With TM, we obtain for LiNi5 [R32, #155] (spin-polarized, FM) a mean density of states in a window of roughly ±0.4 eV centred on E_F of 1.214 states/eV per atom, an electron spin polarization in an energy window around E_F of -62.80 % and a maximum local spin moment of 0.624 Bohr magnetons.
With r2SCAN, we obtain for V4TiC5 [R-3m, #166] (ε_biax = -1% in the (0001) plane) a relative change in the (0001) interplanar spacing of 0.558 %.
Calculations on SrPbH2O2ClBr [P3m1, #156] (uniaxially strained by -0.8% along [11-20]) with MS1 yield an effective mass of electrons of 0.57 m_0.
Calculations on Cs5AgO2Te [P4/mmm, #123] with PBEsol yield an elastic tensor component C33 of 40.18 GPa, an elastic tensor component C44 of 5.27 GPa, a polycrystalline Poisson's ratio ν (Hill average) of 0.329, a polycrystalline longitudinal sound velocity of 2.582 km s⁻¹, a S-wave velocity of the polycrystalline material of 1.305 km s⁻¹ and a Debye temperature from elastic constants of 129.8 K.
With r2SCAN, we obtain for Sc3O [P6322] a V/N of 18.0 Å³ per atom.
Calculations on MnCr2O8 [P-3, #147] (ferromagnetic alignment) with LDA yield a maximum local spin moment of 2.196 Bohr magnetons.
With MEAM (force field), we obtain for Co3Ni [R-3m] a shear modulus (VRH average) of 88.64 GPa, a Young's modulus (Voigt–Reuss–Hill average) of 232.3 GPa, an elastic tensor component C11 of 335.5 GPa, an elastic tensor component C12 of 145.1 GPa, an elastic tensor component C13 of 135.0 GPa and an elastic tensor component C33 of 338.0 GPa.
With LDA, we obtain for Cs2LiBiCl6 [Fm-3m] a theoretical bandgap of 3.45 eV.
Calculations on CoMoAs2 [P63/mmc, #194] with r2SCAN yield a density of 8.538 g/cm^3, an average nearest-neighbour interatomic distance of 2.408 angstrom, an a-axis lattice constant of 3.443 angstrom, a cell length c of 11.55 angstrom and an average of the 8 shortest interatomic distances from the Mo site of 2.646 angstrom.
Calculations on Mn6CN2 [P-31m] (at 10 GPa) with r2SCAN (remark: doubtful) yield a V/N of 9.6 Å³ per atom.
Calculations on Sc3RhCo2 [I4/mmm, #139] with PBEsol yield a net magnetic moment μ of 0.00 Bohr magnetons per atom.
With WC, we obtain for NiWSe4 [P2/c] a mean density of states in a window of roughly ±0.4 eV centred on E_F of 0.660 states/eV per atom.
Calculations on Pb2Cd2S3Se [Pmm2, #25] with PBEsol (remark: without LO-TO splitting) yield an ω_max(Γ) of 255 cm⁻¹.
With rVV10, we obtain for C16H8Br2As2O2 [P21/c, #14] (remark: doubtful: the cells may differ in a second way, such as a distortion that only some of them made, so their differences needn't come from the stated change) a harmonic mean of the directional hole effective masses of 0.755 m_0, a shear modulus (VRH average) of 6.71 GPa and a Young's modulus (Voigt–Reuss–Hill average) of 17.66 GPa.
With r2SCAN, we obtain for Fe5Pt3 [C2/m, #12] a mean density of states in a window of roughly ±0.2 eV centred on E_F of 0.733 states/eV per atom, an electron spin polarization in an energy window around E_F of -65.25 % and a maximum local spin moment of 3.089 Bohr magnetons.
Calculations on NdRh2Cd [Pmma, #51] with PBEsol yield a V/N of 19.9 Å³ per atom.